Ga DB (N_3 back-bonds) with added Br, SiO2 on polar GaN, near-interface, 0.7 Å into the GaN from its (0001) gallium-face interface with SiO2 (interface 1); HSE06 (remark: one site in one model; shallow levels aren't counted; a lower structure may be missing; the passivant also bonds to other atoms; the passivant doesn't stay bonded at the defect; the defect moves or rebonds away from this site); stable charge state q at EF = EV (GaN) 2 e; stable charge q at the GaN conduction-band edge Fermi level position 0.00 e